compound	space group	functional	energy of formation [eV per atom]
SrNi4P6	C2/c	r²SCAN	-0.57